Calculated properties

Compound & Symmetry & Method & Formation energy referenced to the F$\bar{4}$3m phases of TiIrAs and TiCoAs [meV/atom] \\
\hline
Ti$_{2}$CoIrAs$_{2}$ & P$\bar{4}$m2 & MS1 & 23.74 \\